Ni3Sb [Pmmn, No. 59], structure optimized with r2SCAN, axes chosen so that b > c > a / r2SCAN + SOC / ρ₀λ product along a (constant mean free path approximation): 6.85 ×10⁻¹⁶ Ω m² / ρλ along the b axis at constant λ: 11.8 ×10⁻¹⁶ Ω m² / ρλ along the c axis at constant λ: 8.82 ×10⁻¹⁶ Ω m² / resistivity times electron mean free path (same λ for all states, from the directional mean of the conductivity): 8.72 ×10⁻¹⁶ Ω m²
amorphous InGaZnO4, Ga atom (bonded to 4 O; 3.49 Å from the defect) at an O vacancy holding one H (charge +1; as H on metal; the missing O was bonded to 1 In, 1 Ga and 1 Zn; nearest metals Ga at 1.8 Å, Zn at 2.1 Å, In at 2.4 Å, Zn at 3.0 Å and Ga at 3.5 Å) / DFT-r2SCAN (remark: such values missed their lab check; a learned potential made the glass; includes a lasting rearrangement of the glass) / ⁷¹Ga quadrupole coupling constant (C_Q): -14.7 MHz / electric field gradient asymmetry parameter: 0.76